Computed values

According to PBEsol (partly with r2SCAN force constants) + T-matrix and Boltzmann transport, interstitial Na in 4H-SiC (space group P63mc) (4H polytype, charge +1, no free-carrier scattering, 1e20 defects/cm³) (remark: the same calculation in r2SCAN missed its lab check on dopants that give free carriers; the defect's scattering is probably a little low; from a small supercell, whose images affect the defect strongly) has a lattice thermal conductivity at 300 K (perpendicular to c) of 296 W/(m K) and a lattice thermal conductivity at 300 K (along c) of 257 W/(m K).

At the rev-vdW-DF2 level, Ru(0001) with adsorbed RuCl(CO) shows a shortest bond from adsorbate Ru to surface Ru of 2.40 Å, a shortest bond from adsorbate C to surface Ru of 2.03 Å, a shortest bond from adsorbate Cl to surface Ru of 2.48 Å, a Ru-C bond length within the adsorbate of 2.01 Å, a C-O bond length within the adsorbate of 1.19 Å and a Ru-Cl bond length within the adsorbate of 2.37 Å.